Computed values

## Co4 Ge1 Mn3 (I4/mmm)
r²SCAN results
shear modulus: 116 GPa
Young's modulus: 293 GPa

## Al3 Co1 Cu1 (P4/nmm)
r²SCAN results
shear modulus: 87 GPa
Young's modulus: 212 GPa

## Ca4 Sn1 Te5 (P4/nmm)
r2SCAN+rVV10 results
shear modulus: 27 GPa
Young's modulus: 68 GPa

## Fe1 Ni2 S3 (Pnma)
r²SCAN results
shear modulus: 43 GPa
Young's modulus: 113 GPa

## O6 Ta2 Ti1 (P4_2/mnm)
r²SCAN results
shear modulus: 93 GPa
Young's modulus: 244 GPa

## Al1 F6 La1 (R-3m)
r²SCAN results
shear modulus: 47 GPa
Young's modulus: 124 GPa

## Li5Si2B12 (C2)
r²SCAN results
shear modulus: 70 GPa
Young's modulus: 172 GPa

## Cs6 Ga1 Sb4 Tl1 (Cm)
r²SCAN results
shear modulus: 4 GPa
Young's modulus: 11 GPa